Relaxed structures from a DFT study of these cases:
- a 2-atom Ni cluster on monolayer MoTe2
- a single Ni adatom on monolayer MoTe2
- a 3-atom Ni cluster on monolayer MoTe2
- a 4-atom Ni cluster on monolayer MoTe2
- a 5-atom Ni cluster on monolayer MoTe2
- a 6-atom Ni cluster on monolayer MoTe2

They can include metastable forms and reference structures, such as a clean host or a free molecule. Learned potentials proposed many of the starting structures, and made any amorphous part.

A slab (Mo16NiTe32), relaxed in r2SCAN+rVV10:
49
Lattice="14.1584 0 0 7.0792 12.2615 0 0 0 22.1" pbc="T T F"
Te 7.13 4.117 1.91
Te 14.108 4.116 1.909
Te 10.618 10.16 1.909
Te 8.839 1.027 1.977
Te 12.399 1.027 1.977
Te 10.619 4.082 1.987
Te 5.309 7.141 1.977
Te 15.929 7.141 1.977
Te 8.845 7.155 1.987
Te 12.394 7.155 1.987
Te 7.089 10.225 1.977
Te 14.148 10.224 1.977
Te 17.698 10.218 1.993
Te 1.786 1.032 2.103
Te 5.293 1.032 2.103
Te 3.54 4.068 2.102
Mo 10.619 0.028 3.769
Mo 8.831 3.084 3.778
Mo 12.406 3.083 3.777
Mo 5.518 3.186 3.831
Mo 15.72 3.187 3.831
Mo 7.086 6.106 3.778
Mo 10.619 6.131 3.769
Mo 14.152 6.104 3.777
Mo 17.698 6.183 3.794
Mo 5.334 9.182 3.769
Mo 8.873 9.203 3.777
Mo 12.363 9.204 3.777
Mo 15.904 9.182 3.769
Mo 10.619 12.021 3.831
Mo 14.204 12.235 3.793
Mo 21.192 12.235 3.794
Ni 3.539 2.043 4.444
Te 17.698 10.218 5.541
Te 8.869 1.032 5.576
Te 12.368 1.032 5.576
Te 10.619 4.091 5.559
Te 5.329 7.165 5.576
Te 8.852 7.151 5.559
Te 12.386 7.151 5.558
Te 15.909 7.164 5.576
Te 7.078 10.195 5.576
Te 14.159 10.195 5.576
Te 1.674 0.967 5.658
Te 5.405 0.967 5.658
Te 7.183 4.147 5.667
Te 14.054 4.146 5.668
Te 3.539 4.198 5.659
Te 10.618 10.099 5.668

A slab (Mo16NiTe32), relaxed in PBEsol:
49
Lattice="13.9651 0 0 6.9826 12.0942 0 0 0 21.7983" pbc="T T F"
Te 7.037 4.063 1.845
Te 13.91 4.063 1.846
Te 10.474 10.015 1.846
Te 8.716 1.015 1.913
Te 12.232 1.015 1.913
Te 10.474 4.027 1.925
Te 5.237 7.04 1.913
Te 15.71 7.041 1.913
Te 8.725 7.057 1.925
Te 12.223 7.057 1.925
Te 6.995 10.086 1.913
Te 13.952 10.085 1.913
Te 17.456 10.079 1.931
Te 1.767 1.02 2.05
Te 5.215 1.02 2.051
Te 3.491 4.006 2.05
Mo 10.474 0.031 3.713
Mo 8.712 3.043 3.726
Mo 12.236 3.043 3.726
Mo 6.991 6.023 3.726
Mo 10.474 6.047 3.718
Mo 13.956 6.024 3.726
Mo 17.456 6.104 3.74
Mo 5.263 9.056 3.713
Mo 8.753 9.075 3.726
Mo 12.195 9.075 3.726
Mo 15.685 9.056 3.713
Mo 14.014 12.066 3.74
Mo 20.898 12.066 3.741
Mo 5.46 3.152 3.783
Mo 15.488 3.152 3.783
Mo 10.473 11.837 3.783
Ni 3.491 2.016 4.395
Te 8.751 1.02 5.533
Te 12.196 1.02 5.533
Te 10.474 4.035 5.519
Te 5.259 7.069 5.533
Te 8.731 7.053 5.519
Te 12.216 7.053 5.519
Te 15.689 7.069 5.533
Te 6.982 10.052 5.533
Te 13.966 10.052 5.533
Te 17.457 10.079 5.491
Te 1.642 0.948 5.611
Te 5.34 0.948 5.61
Te 7.095 4.096 5.633
Te 13.853 4.096 5.633
Te 3.491 4.151 5.61
Te 10.474 9.949 5.633

A slab (Mo16NiTe32), relaxed in rev-vdW-DF2:
49
Lattice="14.1524 0 0 7.0762 12.2564 0 0 0 22.0907" pbc="T T F"
Te 7.127 4.115 1.892
Te 14.101 4.115 1.892
Te 10.615 10.155 1.892
Te 8.834 1.028 1.958
Te 12.395 1.028 1.958
Te 10.614 4.081 1.97
Te 5.307 7.137 1.958
Te 15.922 7.137 1.958
Te 8.841 7.152 1.97
Te 12.387 7.152 1.969
Te 7.087 10.22 1.958
Te 14.142 10.22 1.958
Te 17.691 10.214 1.977
Te 1.785 1.03 2.086
Te 5.291 1.03 2.086
Te 3.538 4.067 2.087
Mo 10.614 0.031 3.765
Mo 8.828 3.083 3.776
Mo 12.401 3.083 3.776
Mo 5.521 3.187 3.83
Mo 15.708 3.187 3.83
Mo 7.083 6.104 3.776
Mo 10.614 6.128 3.768
Mo 14.145 6.104 3.776
Mo 17.69 6.184 3.792
Mo 5.334 9.177 3.765
Mo 8.87 9.198 3.776
Mo 12.358 9.198 3.776
Mo 15.895 9.177 3.765
Mo 10.614 12.009 3.83
Mo 14.201 12.228 3.792
Mo 21.18 12.228 3.792
Ni 3.538 2.043 4.456
Te 17.691 10.214 5.549
Te 8.867 1.033 5.59
Te 12.361 1.033 5.59
Te 10.614 4.089 5.573
Te 8.849 7.148 5.574
Te 12.38 7.148 5.574
Te 5.328 7.163 5.59
Te 15.9 7.163 5.59
Te 7.075 10.189 5.59
Te 14.154 10.189 5.59
Te 1.665 0.961 5.675
Te 5.411 0.961 5.675
Te 7.18 4.146 5.683
Te 14.048 4.146 5.683
Te 3.538 4.206 5.675
Te 10.614 10.093 5.683

A slab (Mo16Ni2Te32), relaxed in r2SCAN+rVV10:
50
Lattice="14.1584 0 0 7.0792 12.2615 0 0 0 22.1" pbc="T T F"
Te 3.567 4.097 1.918
Te 10.593 4.097 1.917
Te 7.079 10.157 1.902
Te 5.288 1.025 1.97
Te 8.87 1.025 1.969
Te 7.079 4.078 1.969
Te 12.396 7.139 1.962
Te 15.92 7.138 1.962
Te 5.301 7.153 1.964
Te 8.858 7.154 1.965
Te 10.611 10.233 1.97
Te 14.158 10.208 1.975
Te 17.705 10.232 1.969
Te 1.74 1.016 2.14
Te 12.417 1.016 2.136
Te 14.159 4.049 2.112
Mo 7.079 0.02 3.743
Mo 7.079 6.131 3.747
Mo 5.295 3.087 3.768
Mo 8.865 3.086 3.768
Mo 3.542 6.108 3.755
Mo 10.618 6.108 3.755
Mo 14.158 6.173 3.786
Mo 5.312 9.199 3.762
Mo 8.844 9.201 3.763
Mo 12.361 9.181 3.758
Mo 15.955 9.181 3.758
Mo 7.076 12.012 3.835
Mo 10.672 12.224 3.81
Mo 17.645 12.222 3.808
Mo 1.956 3.18 3.863
Mo 12.204 3.179 3.862
Ni 14.161 1.958 4.595
Te 7.08 4.099 5.548
Te 5.303 7.138 5.536
Te 8.856 7.139 5.535
Te 14.158 10.214 5.523
Te 5.367 1.032 5.564
Te 8.793 1.031 5.563
Te 12.369 7.164 5.562
Te 15.947 7.164 5.561
Te 10.62 10.186 5.581
Te 17.696 10.185 5.58
Te 3.656 4.174 5.655
Te 10.504 4.172 5.654
Te 14.157 4.205 5.672
Te 7.078 9.992 5.687
Te 2.053 1.095 5.781
Te 12.108 1.093 5.775
Ni 14.16 0.019 6.363

A slab (Mo16Ni2Te32), relaxed in r2SCAN+rVV10:
50
Lattice="14.1584 0 0 7.0792 12.2615 0 0 0 22.1" pbc="T T F"
Te 1.929 0.93 1.929
Te 12.228 0.929 1.929
Te 3.611 4.128 1.906
Te 10.547 4.128 1.905
Te 14.158 4.271 1.929
Te 7.078 10.135 1.905
Te 5.334 1.034 1.992
Te 8.824 1.033 1.991
Te 7.08 4.09 2.008
Te 5.312 7.152 2.008
Te 8.848 7.152 2.006
Te 12.367 7.168 1.993
Te 15.951 7.169 1.992
Te 10.621 10.192 1.993
Te 14.159 10.218 2.019
Te 17.695 10.191 1.991
Ni 14.157 2.043 2.679
Mo 7.08 0.025 3.795
Mo 5.289 3.087 3.794
Mo 8.869 3.085 3.794
Mo 1.988 3.191 3.793
Mo 12.17 3.192 3.793
Mo 3.548 6.103 3.794
Mo 7.082 6.132 3.794
Mo 10.611 6.102 3.794
Mo 14.159 6.23 3.795
Mo 5.336 9.204 3.794
Mo 8.82 9.204 3.794
Mo 12.367 9.184 3.795
Mo 15.95 9.184 3.795
Mo 7.079 12.009 3.793
Mo 10.705 12.213 3.795
Mo 17.611 12.211 3.795
Ni 14.157 2.043 4.884
Te 5.334 1.034 5.598
Te 8.825 1.034 5.598
Te 7.08 4.09 5.58
Te 5.312 7.152 5.58
Te 8.848 7.152 5.582
Te 12.367 7.167 5.597
Te 15.951 7.168 5.598
Te 10.62 10.192 5.597
Te 14.159 10.218 5.572
Te 17.696 10.191 5.598
Te 1.925 0.932 5.657
Te 12.232 0.931 5.657
Te 3.61 4.128 5.681
Te 10.548 4.127 5.682
Te 14.158 4.267 5.657
Te 7.078 10.136 5.682

A slab (Mo16Ni2Te32), relaxed in r2SCAN+rVV10:
50
Lattice="14.1584 0 0 7.0792 12.2615 0 0 0 22.1" pbc="T T F"
Te 8.936 1.117 1.876
Te 12.332 1.058 1.94
Te 14.1 4.119 1.94
Te 7.118 4.152 1.935
Te 12.35 7.03 1.876
Te 8.812 7.086 1.935
Te 5.413 1.167 1.982
Te 3.524 4.142 2.019
Te 10.604 4.096 2.039
Te 5.283 7.168 2.015
Te 15.863 7.184 2.019
Te 10.545 10.055 1.982
Te 7.024 10.204 2.019
Te 17.638 10.26 2.021
Te 1.723 1.048 2.145
Te 14.021 10.297 2.083
Mo 13.949 0.025 3.794
Mo 10.574 0.098 3.794
Mo 7.334 0.27 3.794
Ni 3.608 1.396 3.794
Mo 8.799 3.067 3.794
Mo 12.406 3.056 3.794
Mo 5.432 3.24 3.794
Mo 15.801 3.233 3.794
Mo 7.104 6.116 3.794
Mo 14.053 6.123 3.794
Mo 10.592 6.173 3.794
Mo 17.657 6.169 3.794
Mo 12.282 8.84 3.794
Mo 8.758 9.003 3.794
Mo 15.859 9.236 3.794
Mo 19.415 9.213 3.794
Mo 12.037 11.442 3.794
Ni 9.444 11.504 3.794
Te 1.723 1.048 5.443
Te 10.604 4.096 5.55
Te 14.021 10.297 5.506
Te 12.332 1.058 5.648
Te 5.413 1.167 5.606
Te 3.524 4.142 5.569
Te 14.1 4.119 5.648
Te 5.283 7.168 5.574
Te 15.863 7.185 5.569
Te 10.545 10.055 5.606
Te 7.024 10.204 5.569
Te 17.638 10.26 5.567
Te 8.936 1.117 5.712
Te 7.118 4.152 5.653
Te 12.35 7.03 5.712
Te 8.812 7.087 5.653

A slab (Mo16Ni2Te32), relaxed in PBEsol:
50
Lattice="13.9651 0 0 6.9826 12.0942 0 0 0 21.7983" pbc="T T F"
Te 3.524 4.043 1.85
Te 10.441 4.044 1.85
Te 6.983 10.016 1.844
Te 5.214 1.013 1.908
Te 8.752 1.013 1.908
Te 6.982 4.022 1.91
Te 12.225 7.04 1.897
Te 15.705 7.04 1.897
Te 5.23 7.056 1.906
Te 8.735 7.056 1.906
Te 10.463 10.093 1.906
Te 13.965 10.068 1.91
Te 17.468 10.093 1.905
Te 1.71 1.002 2.09
Te 12.254 1.003 2.088
Te 13.965 3.989 2.054
Mo 6.983 0.018 3.687
Mo 5.221 3.046 3.718
Mo 8.744 3.047 3.718
Mo 3.494 6.023 3.703
Mo 6.982 6.047 3.699
Mo 10.471 6.023 3.703
Mo 13.965 6.095 3.729
Mo 5.24 9.072 3.714
Mo 8.725 9.073 3.714
Mo 12.192 9.056 3.702
Mo 15.739 9.056 3.702
Mo 1.944 3.149 3.808
Mo 12.021 3.149 3.808
Mo 6.981 11.827 3.798
Mo 10.532 12.05 3.756
Mo 17.399 12.051 3.755
Ni 13.966 1.929 4.542
Te 5.299 1.018 5.521
Te 8.667 1.018 5.52
Te 6.982 4.042 5.508
Te 5.228 7.038 5.496
Te 8.736 7.038 5.496
Te 12.199 7.068 5.517
Te 15.732 7.068 5.516
Te 10.477 10.043 5.539
Te 17.454 10.043 5.539
Te 13.965 10.074 5.476
Te 3.613 4.122 5.622
Te 10.352 4.121 5.622
Te 13.965 4.158 5.618
Te 2.042 1.086 5.721
Te 11.925 1.085 5.72
Te 6.982 9.833 5.657
Ni 13.966 0.019 6.338

A slab (Mo16Ni2Te32), relaxed in rev-vdW-DF2:
50
Lattice="14.1524 0 0 7.0762 12.2564 0 0 0 22.0907" pbc="T T F"
Te 3.567 4.096 1.896
Te 10.585 4.096 1.896
Te 5.299 7.15 1.947
Te 12.39 7.136 1.943
Te 15.914 7.136 1.943
Te 8.853 7.15 1.947
Te 7.076 10.151 1.887
Te 5.286 1.025 1.953
Te 8.867 1.025 1.953
Te 7.076 4.076 1.953
Te 10.606 10.229 1.951
Te 14.152 10.205 1.957
Te 17.699 10.228 1.951
Te 1.739 1.014 2.128
Te 12.413 1.014 2.126
Te 14.153 4.048 2.095
Mo 7.076 0.019 3.741
Mo 7.076 6.128 3.745
Mo 5.291 3.086 3.767
Mo 8.861 3.086 3.767
Mo 3.54 6.104 3.752
Mo 10.612 6.104 3.752
Mo 14.152 6.176 3.783
Mo 5.31 9.193 3.762
Mo 8.842 9.193 3.762
Mo 12.355 9.178 3.755
Mo 15.949 9.178 3.755
Mo 7.075 11.996 3.842
Mo 10.671 12.215 3.809
Mo 17.635 12.215 3.808
Mo 1.961 3.185 3.859
Mo 12.191 3.184 3.859
Ni 14.153 1.955 4.591
Te 5.3 7.132 5.55
Te 8.853 7.132 5.55
Te 14.153 10.209 5.535
Te 5.368 1.032 5.578
Te 8.785 1.032 5.577
Te 7.076 4.097 5.562
Te 12.363 7.163 5.574
Te 15.942 7.163 5.574
Te 10.617 10.18 5.596
Te 17.689 10.18 5.595
Te 3.656 4.174 5.673
Te 10.497 4.173 5.672
Te 14.152 4.21 5.681
Te 7.076 9.975 5.704
Te 2.064 1.101 5.79
Te 12.091 1.1 5.789
Ni 14.154 0.019 6.403

A slab (Mo16Ni2Te32), relaxed in PBEsol:
50
Lattice="13.9651 0 0 6.9826 12.0942 0 0 0 21.7983" pbc="T T F"
Te 3.565 4.074 1.844
Te 10.4 4.074 1.844
Te 6.983 9.993 1.844
Te 1.915 0.91 1.878
Te 12.05 0.91 1.878
Te 5.264 1.023 1.927
Te 8.701 1.023 1.927
Te 6.983 4.035 1.944
Te 13.965 4.227 1.878
Te 5.24 7.053 1.944
Te 8.725 7.053 1.944
Te 12.193 7.071 1.927
Te 15.738 7.07 1.927
Te 10.474 10.047 1.927
Te 17.456 10.047 1.927
Te 13.965 10.079 1.954
Ni 13.965 2.016 2.66
Mo 6.983 0.025 3.74
Mo 5.219 3.046 3.742
Mo 8.746 3.045 3.742
Mo 1.97 3.153 3.745
Mo 11.995 3.153 3.745
Mo 3.502 6.021 3.742
Mo 6.983 6.047 3.742
Mo 10.463 6.021 3.742
Mo 13.965 6.161 3.741
Mo 5.265 9.075 3.742
Mo 8.7 9.075 3.742
Mo 12.198 9.058 3.74
Mo 15.733 9.058 3.74
Mo 6.983 11.835 3.745
Mo 10.572 12.037 3.741
Mo 17.358 12.037 3.741
Ni 13.965 2.016 4.872
Te 6.983 4.035 5.54
Te 5.24 7.053 5.541
Te 8.725 7.053 5.541
Te 13.965 10.078 5.525
Te 1.921 0.906 5.611
Te 12.044 0.906 5.611
Te 5.266 1.021 5.555
Te 8.7 1.021 5.555
Te 3.566 4.075 5.643
Te 10.399 4.075 5.643
Te 13.965 4.234 5.612
Te 12.194 7.073 5.555
Te 15.737 7.073 5.555
Te 6.983 9.992 5.643
Te 10.476 10.047 5.555
Te 17.454 10.047 5.555

A slab (Mo16Ni2Te32), relaxed in rev-vdW-DF2:
50
Lattice="14.1524 0 0 7.0762 12.2564 0 0 0 22.0907" pbc="T T F"
Te 1.937 0.925 1.914
Te 12.216 0.925 1.915
Te 3.611 4.127 1.887
Te 10.542 4.127 1.888
Te 14.153 4.279 1.914
Te 7.076 10.13 1.888
Te 5.334 1.034 1.973
Te 8.818 1.034 1.973
Te 7.076 4.089 1.99
Te 5.31 7.148 1.99
Te 8.842 7.148 1.99
Te 12.359 7.166 1.973
Te 15.946 7.166 1.973
Te 10.617 10.184 1.973
Te 14.152 10.214 2.001
Te 17.688 10.184 1.973
Ni 14.152 2.043 2.687
Mo 7.076 0.026 3.792
Mo 5.288 3.086 3.793
Mo 8.864 3.085 3.793
Mo 1.992 3.193 3.793
Mo 12.161 3.193 3.793
Mo 3.547 6.1 3.793
Mo 7.076 6.128 3.793
Mo 10.605 6.101 3.793
Mo 14.152 6.236 3.792
Mo 5.335 9.198 3.793
Mo 8.817 9.198 3.793
Mo 12.361 9.18 3.792
Mo 15.944 9.179 3.792
Mo 7.077 12 3.793
Mo 10.708 12.202 3.792
Mo 17.596 12.202 3.792
Ni 14.152 2.043 4.911
Te 5.334 1.034 5.612
Te 8.818 1.034 5.612
Te 7.076 4.089 5.596
Te 5.31 7.148 5.596
Te 8.842 7.148 5.596
Te 12.359 7.167 5.612
Te 15.946 7.167 5.612
Te 10.617 10.184 5.612
Te 14.152 10.214 5.583
Te 17.688 10.184 5.612
Te 1.938 0.924 5.672
Te 12.215 0.924 5.671
Te 3.61 4.127 5.698
Te 10.542 4.127 5.698
Te 14.153 4.28 5.672
Te 7.076 10.13 5.698

A slab (Mo16Ni3Te32), relaxed in r2SCAN+rVV10:
51
Lattice="14.1584 0 0 7.0792 12.2615 0 0 0 22.1" pbc="T T F"
Te 1.784 1.029 1.931
Te 5.317 1.048 1.921
Te 12.465 1.084 1.944
Te 7.061 4.067 1.921
Te 14.179 4.113 1.911
Te 5.31 7.137 1.931
Te 8.86 7.134 1.944
Te 15.916 7.122 1.91
Te 17.682 10.121 1.944
Te 7.077 10.219 1.919
Te 10.641 10.218 1.943
Te 3.548 4.082 1.965
Te 12.393 7.15 1.963
Te 10.589 4.032 2.1
Te 14.192 10.271 2.099
Te 8.922 0.98 2.293
Mo 3.556 0.028 3.728
Mo 15.908 3.081 3.738
Mo 7.063 6.102 3.728
Mo 17.674 6.141 3.738
Mo 5.343 9.169 3.731
Mo 8.833 9.206 3.718
Mo 7.119 12.246 3.731
Mo 5.314 3.063 3.776
Mo 12.553 3.147 3.828
Mo 14.191 6.112 3.756
Mo 10.621 6.158 3.766
Mo 15.94 9.013 3.828
Mo 12.367 9.181 3.766
Mo 18.03 12.07 3.79
Mo 6.863 0.099 3.901
Mo 8.655 3.204 3.901
Ni 10.564 1.968 4.663
Ni 15.967 11.324 4.662
Te 1.799 1.021 5.516
Te 3.519 4.099 5.527
Te 5.325 7.128 5.516
Te 12.398 7.147 5.548
Te 8.826 7.176 5.52
Te 7.094 10.21 5.528
Te 10.587 10.226 5.519
Te 14.253 4.144 5.619
Te 15.926 7.042 5.619
Te 5.131 1.088 5.658
Te 6.933 4.209 5.658
Te 10.639 4.225 5.676
Te 14.05 10.131 5.676
Te 12.687 1.094 5.75
Te 17.785 9.924 5.75
Te 8.465 1.243 5.974
Ni 10.558 0.036 6.228

A slab (Mo16Ni3Te32), relaxed in r2SCAN+rVV10:
51
Lattice="14.1584 0 0 7.0792 12.2615 0 0 0 22.1" pbc="T T F"
Te 3.602 4.113 1.897
Te 10.556 4.112 1.896
Te 14.156 4.232 1.937
Te 7.078 10.137 1.932
Te 1.887 0.919 1.984
Te 12.272 0.92 1.983
Te 5.311 1.03 1.994
Te 8.848 1.03 1.995
Te 7.079 4.082 1.983
Te 5.308 7.153 1.981
Te 8.851 7.153 1.982
Te 12.369 7.174 1.962
Te 15.948 7.174 1.962
Te 10.617 10.21 1.988
Te 14.158 10.213 1.995
Te 17.7 10.21 1.989
Ni 14.159 2.039 2.892
Mo 7.079 0.016 3.768
Mo 5.292 3.096 3.784
Mo 8.866 3.097 3.783
Mo 1.983 3.207 3.803
Mo 12.175 3.206 3.803
Mo 3.54 6.099 3.76
Mo 7.079 6.125 3.767
Mo 10.62 6.098 3.759
Mo 14.159 6.23 3.763
Mo 5.308 9.193 3.786
Mo 8.85 9.195 3.786
Mo 12.361 9.19 3.78
Mo 15.956 9.189 3.78
Mo 7.078 12.004 3.834
Mo 10.694 12.206 3.824
Mo 17.625 12.206 3.824
Ni 14.158 1.974 5.123
Te 8.868 7.118 5.549
Te 5.371 1.035 5.583
Te 8.788 1.035 5.582
Te 7.079 4.098 5.57
Te 14.159 4.277 5.624
Te 5.291 7.118 5.55
Te 12.37 7.167 5.569
Te 15.947 7.167 5.569
Te 10.62 10.185 5.609
Te 14.158 10.214 5.551
Te 17.697 10.184 5.608
Te 3.623 4.156 5.672
Te 10.536 4.156 5.671
Te 7.079 9.91 5.742
Te 2.093 1.075 5.801
Te 12.066 1.074 5.802
Ni 7.079 12.179 6.312

A slab (Mo16Ni3Te32, net moment 4 μB), relaxed in r2SCAN+rVV10:
51
Lattice="14.1584 0 0 7.0792 12.2615 0 0 0 22.1" pbc="T T F"
Te 1.784 0.976 1.905
Te 5.29 0.966 1.901
Te 8.826 1.038 1.93
Te 12.412 1.035 1.923
Te 7.122 4.132 1.894
Te 10.624 4.108 1.925
Te 14.125 4.122 1.905
Te 5.37 7.167 1.894
Te 15.87 7.164 1.901
Te 7.1 10.212 1.925
Te 14.134 10.204 1.909
Te 17.7 10.19 1.93
Te 8.831 7.142 2.01
Te 12.407 7.14 2.003
Te 10.617 10.24 2.003
Te 3.542 4.089 2.32
Mo 10.624 0.003 3.685
Mo 5.6 2.907 3.74
Mo 8.857 3.11 3.717
Mo 12.384 3.092 3.719
Mo 17.706 6.462 3.74
Mo 5.352 9.18 3.716
Mo 15.879 9.192 3.71
Mo 7.1 12.244 3.719
Mo 14.13 12.221 3.71
Mo 3.532 0.027 3.822
Mo 15.654 2.907 3.759
Mo 7.049 6.113 3.823
Mo 10.624 6.115 3.769
Mo 14.178 6.111 3.822
Mo 8.838 9.209 3.769
Mo 12.405 9.206 3.764
Ni 3.54 2.634 5.114
Ni 4.777 4.802 5.12
Ni 16.439 4.814 5.115
Te 8.855 1.015 5.468
Te 12.375 1.014 5.485
Te 10.621 4.07 5.543
Te 7.065 10.229 5.543
Te 14.17 10.225 5.545
Te 17.695 10.227 5.468
Te 5.388 0.944 5.646
Te 8.86 7.159 5.564
Te 12.379 7.161 5.566
Te 15.9 7.26 5.646
Te 10.621 10.206 5.566
Te 1.696 0.944 5.668
Te 7.18 4.063 5.665
Te 14.054 4.062 5.669
Te 5.339 7.252 5.665
Te 3.517 4.074 7.144

A slab (Mo16Ni3Te32), relaxed in PBEsol:
51
Lattice="13.9651 0 0 6.9826 12.0942 0 0 0 21.7983" pbc="T T F"
Te 13.992 4.057 1.844
Te 15.702 7.019 1.844
Te 1.76 1.019 1.87
Te 5.244 1.037 1.854
Te 12.294 1.074 1.888
Te 3.502 4.025 1.911
Te 6.961 4.011 1.854
Te 5.235 7.037 1.871
Te 8.736 7.036 1.875
Te 12.228 7.05 1.898
Te 17.436 9.981 1.889
Te 6.973 10.084 1.859
Te 10.494 10.081 1.875
Te 10.444 3.968 2.042
Te 14.005 10.136 2.042
Te 8.808 0.962 2.244
Mo 3.509 0.029 3.674
Mo 5.244 3.019 3.729
Mo 15.689 3.039 3.691
Mo 6.967 6.018 3.674
Mo 14.004 6.025 3.704
Mo 10.473 6.079 3.706
Mo 17.432 6.058 3.691
Mo 5.269 9.037 3.681
Mo 8.711 9.081 3.659
Mo 12.191 9.055 3.706
Mo 17.806 11.893 3.748
Mo 7.028 12.083 3.681
Mo 6.753 0.103 3.848
Mo 12.397 3.113 3.775
Mo 8.524 3.171 3.848
Mo 15.722 8.872 3.775
Ni 10.42 1.94 4.618
Ni 15.749 11.17 4.618
Te 1.781 1.007 5.478
Te 3.471 4.043 5.488
Te 5.255 7.024 5.478
Te 12.23 7.049 5.498
Te 8.704 7.082 5.473
Te 6.997 10.07 5.483
Te 10.439 10.086 5.473
Te 5.051 1.074 5.625
Te 14.064 4.091 5.589
Te 6.832 4.16 5.625
Te 10.497 4.182 5.622
Te 15.708 6.939 5.589
Te 13.846 9.984 5.622
Te 12.536 1.09 5.71
Te 17.544 9.764 5.71
Te 8.327 1.239 5.916
Ni 10.419 0.032 6.2

A slab (Mo16Ni3Te32), relaxed in rev-vdW-DF2:
51
Lattice="14.1524 0 0 7.0762 12.2564 0 0 0 22.0907" pbc="T T F"
Te 1.784 1.03 1.914
Te 5.315 1.048 1.9
Te 12.459 1.085 1.931
Te 7.057 4.065 1.9
Te 14.177 4.111 1.89
Te 5.307 7.132 1.914
Te 8.855 7.132 1.923
Te 12.389 7.146 1.945
Te 15.911 7.116 1.89
Te 17.674 10.116 1.931
Te 7.069 10.217 1.903
Te 10.634 10.214 1.923
Te 3.548 4.08 1.951
Te 10.586 4.03 2.084
Te 14.187 10.266 2.084
Te 8.919 0.979 2.274
Mo 3.556 0.029 3.725
Mo 15.901 3.08 3.738
Mo 7.06 6.099 3.725
Mo 17.666 6.138 3.738
Mo 5.34 9.16 3.731
Mo 8.827 9.203 3.713
Mo 7.12 12.244 3.731
Mo 5.314 3.06 3.775
Mo 12.556 3.152 3.826
Mo 14.189 6.107 3.754
Mo 10.615 6.159 3.762
Mo 15.931 8.998 3.826
Mo 12.357 9.177 3.762
Mo 18.032 12.06 3.794
Mo 6.854 0.101 3.898
Mo 8.646 3.206 3.898
Ni 10.561 1.967 4.664
Ni 15.961 11.319 4.664
Te 1.804 1.022 5.531
Te 3.518 4.097 5.541
Te 5.324 7.119 5.531
Te 8.821 7.176 5.532
Te 7.089 10.206 5.541
Te 10.579 10.222 5.532
Te 14.25 4.144 5.64
Te 15.919 7.036 5.64
Te 12.394 7.143 5.558
Te 5.126 1.086 5.675
Te 6.929 4.21 5.675
Te 10.636 4.232 5.687
Te 14.036 10.122 5.687
Te 12.697 1.101 5.767
Te 17.779 9.902 5.767
Te 8.446 1.252 5.988
Ni 10.556 0.034 6.263

A slab (Mo16Ni3Te32), relaxed in PBEsol:
51
Lattice="13.9651 0 0 6.9826 12.0942 0 0 0 21.7983" pbc="T T F"
Te 3.556 4.058 1.833
Te 10.409 4.058 1.832
Te 1.871 0.899 1.932
Te 12.094 0.899 1.933
Te 5.241 1.02 1.93
Te 8.725 1.02 1.93
Te 6.982 4.028 1.921
Te 13.965 4.188 1.885
Te 5.238 7.055 1.921
Te 8.727 7.054 1.921
Te 12.195 7.078 1.895
Te 15.735 7.079 1.895
Te 6.983 10.002 1.881
Te 10.47 10.067 1.923
Te 13.965 10.072 1.929
Te 17.461 10.068 1.923
Ni 13.965 2.011 2.861
Mo 6.982 0.014 3.711
Mo 5.221 3.056 3.732
Mo 8.743 3.057 3.732
Mo 3.492 6.016 3.706
Mo 6.982 6.04 3.718
Mo 10.473 6.016 3.706
Mo 13.965 6.162 3.706
Mo 5.233 9.064 3.737
Mo 8.733 9.064 3.737
Mo 12.192 9.065 3.724
Mo 15.739 9.065 3.724
Mo 1.964 3.169 3.755
Mo 12.001 3.169 3.754
Mo 6.983 11.83 3.804
Mo 10.558 12.032 3.769
Mo 17.372 12.032 3.769
Ni 13.965 1.954 5.099
Te 5.304 1.022 5.539
Te 8.661 1.023 5.539
Te 6.982 4.041 5.531
Te 5.216 7.016 5.511
Te 8.749 7.016 5.511
Te 12.198 7.074 5.526
Te 15.732 7.074 5.526
Te 13.965 10.074 5.504
Te 3.578 4.102 5.635
Te 10.387 4.102 5.635
Te 13.965 4.247 5.577
Te 10.478 10.042 5.567
Te 17.453 10.042 5.567
Te 2.086 1.054 5.748
Te 11.879 1.054 5.748
Te 6.983 9.753 5.703
Ni 6.983 12.006 6.301

A slab (Mo16Ni3Te32), relaxed in rev-vdW-DF2:
51
Lattice="14.1524 0 0 7.0762 12.2564 0 0 0 22.0907" pbc="T T F"
Te 3.601 4.111 1.877
Te 10.552 4.111 1.877
Te 14.153 4.239 1.923
Te 12.361 7.173 1.942
Te 15.944 7.173 1.942
Te 7.076 10.136 1.922
Te 1.893 0.915 1.971
Te 12.259 0.915 1.971
Te 5.31 1.031 1.976
Te 8.842 1.031 1.976
Te 7.076 4.081 1.964
Te 5.307 7.148 1.963
Te 8.845 7.148 1.963
Te 10.611 10.204 1.97
Te 14.153 10.209 1.975
Te 17.694 10.204 1.97
Ni 14.153 2.038 2.899
Mo 7.076 0.015 3.763
Mo 5.291 3.097 3.781
Mo 8.861 3.097 3.781
Mo 1.986 3.208 3.804
Mo 12.166 3.208 3.803
Mo 3.539 6.097 3.756
Mo 7.076 6.121 3.765
Mo 10.614 6.097 3.756
Mo 14.152 6.238 3.758
Mo 5.304 9.185 3.786
Mo 8.849 9.185 3.786
Mo 12.356 9.186 3.776
Mo 15.949 9.186 3.776
Mo 7.076 11.995 3.846
Mo 10.694 12.198 3.822
Mo 17.611 12.198 3.822
Ni 14.152 1.974 5.15
Te 5.373 1.035 5.595
Te 8.779 1.036 5.595
Te 7.076 4.096 5.585
Te 14.153 4.292 5.635
Te 5.288 7.11 5.565
Te 8.865 7.11 5.565
Te 12.363 7.168 5.582
Te 15.942 7.168 5.582
Te 10.617 10.178 5.622
Te 14.152 10.21 5.562
Te 17.688 10.178 5.622
Te 3.623 4.156 5.688
Te 10.529 4.156 5.688
Te 2.108 1.073 5.816
Te 12.044 1.073 5.816
Te 7.076 9.89 5.756
Ni 7.076 12.167 6.357
